Computed values

r2SCAN ΔSCF on r2SCAN+rVV10 geometries gives a surface Zn atom (bonded to 3 O, and to N of the adsorbate; 0.3 Å above the adsorbate-free surface's top heavy atom) beside the adsorbed product of the step SiH2(NEt2)2 → SiH2(NEt2)* + NEt2* on bare (10-10) facet of hexagonal wurtzite ZnO (coverage 0.75 per nm²) (remark: its lab check passed, but had no case like this; the product may have lower forms) a Zn 2p3/2 CLS relative to the substrate component of 0.92 eV, an initial-state part of BE(Zn 2p3/2) − BE(substrate Zn 2p3/2) of 0.92 eV and a final-state component of the Zn 2p3/2 CLS (referenced to the substrate line) of 0.00 eV.